Simulation summary

HSE06 on r2SCAN geometries gives a Ga atom (neighbours O at 1.84, 1.84, 1.90 and 1.92 Å; nearest metal Zn at 3.02 Å; 4.48 Å from the defect) at an O vacancy (charge +1; the missing O was bonded to 1 In and 3 Zn; nearest metals In at 1.9 Å, Zn at 2.3 Å, Zn at 2.3 Å, Zn at 2.5 Å and Ga at 3.8 Å) in low-density non-crystalline InGaZnO4 (mass density 5.24 g/cm³) (remark: not checked against measurements; a learned potential made the glass; this method's Ga and In couplings were 30 to 70% too small in two measured radicals; the isotropic part lacks core polarization; this form is never the stable one in HSE06) an isotropic ⁶⁹Ga hyperfine coupling of 103 MHz, a principal ⁶⁹Ga hyperfine value (smallest in size) of 99.0 MHz, a principal ⁶⁹Ga hyperfine value (middle in size) of 99.0 MHz and a principal ⁶⁹Ga hyperfine value (largest in size) of 109 MHz.
HSE06 on r2SCAN geometries predicts that a Ga atom (neighbours O at 1.81, 1.83 and 1.86 Å; nearest metal Ga at 2.76 Å; 1.86 Å from the defect) at an O vacancy (charge +1; the missing O was bonded to 3 Ga; nearest metals Ga at 1.5 Å, Ga at 1.9 Å, Ga at 2.2 Å, Ga at 3.2 Å and Ga at 3.6 Å) in Ga-Zn-O in the amorphous phase (Ga:Zn at. ratio 5:1) (remark: not checked against measurements; a learned potential made the glass; this method's Ga and In couplings were 30 to 70% too small in two measured radicals; the isotropic part lacks core polarization; this form is never the stable one in HSE06) has an isotropic ⁶⁹Ga hyperfine coupling of 947 MHz, a principal ⁶⁹Ga hyperfine value (smallest in size) of 887 MHz, a principal ⁶⁹Ga hyperfine value (middle in size) of 892 MHz and a principal ⁶⁹Ga hyperfine value (largest in size) of 1061 MHz.